Task: estimate the PBEsol+U+SOC result for ScPdAs2 (No. 129).
Answer: calculated band gap 0.0 eV